{"compound": "gaseous Fe(iPr-amd)2", "system": "name: bis(N,N'-diisopropylacetamidinato)iron", "method": "G0W0@ωB97X-D3(BJ)//ωB97X-D3(BJ)", "remark": "not checked against measurements", "binding energy of occupied level 43 (counted from the highest, with levels of like energy grouped) [eV]": 22.0, "binding energy of occupied level 44 (counted from the highest, with levels of like energy grouped) [eV]": 23.1, "binding energy of occupied level 45 (counted from the highest, with levels of like energy grouped) [eV]": 23.1, "binding energy of occupied level 46 (counted from the highest, with levels of like energy grouped) [eV]": 24.6, "binding energy of occupied level 47 (counted from the highest, with levels of like energy grouped) [eV]": 26.4, "binding energy of occupied level 48 (counted from the highest, with levels of like energy grouped) [eV]": 28.5}